Simulation summary

compound, symmetry, system, method, theoretical bandgap [eV], expt.
Cu3Te, "Pm-3m, cubic", -, HSE06, 0.00, -
lithium fluoride (LiF), "Fm-3m, cubic", -, optB88-vdW, 9.36, band gap = 14.4 eV
B2BaGeO6, "R-3, rhombohedral", [0001] axis strained uniaxially by -0.75%, DD-RSH-CAM, 8.55, -
B2Ga, "P6/mmm, hexagonal", -, HSE06, 0.00, -
BaHfO8P2, "C2/m, monoclinic", [001] axis strained uniaxially by +0.75%, PBEsol, 4.96, -
Pd3Si2, "R-3m, rhombohedral", "(0001) biaxial strain, ε = -1.2%", MS2, 0.00, -
Cu2GeS3SeSr, "P1, triclinic", -, HSE06, 1.94, -
trinickel boride (Ni3B), "R-3c, rhombohedral", lattice fixed to that of Ni3C, PBEsol, 0.00, "unstrained Ni3B (Pnma): band gap = 0 eV (a metal, no gap)"
AlGaNi4Sb2Zr4, "I-4, tetragonal", -, RS-DDH, 0.66, -
C6TiV2W3, "P3m1, trigonal", -, r2SCAN+SOC, 0.00, -
AsBaFMg, "P4/nmm, tetragonal", -, DSH, 2.66, -
CdCu2GeS3Se, "Cm, monoclinic", -, BEEF-vdW, 0.19, -
indium oxide (In2O3), "P63/mmc, hexagonal", -, MS-PBEl, 0.87, "In2O3 (cubic, Ia-3): band gap = 2.8 eV (direct)"
F2Rb, "I4/mmm, tetragonal", "uniaxial [100] strain of +3%, laterally clamped", MS-PBEl, 0.00, -
LiPtScSi, "F-43m, cubic", +2% biaxial (001) strain at constant perpendicular cell length, LDA (VWN), 1.10, -
CrNb5, "Cmmm, orthorhombic", P = 5 GPa, PBEsol, 0.00, -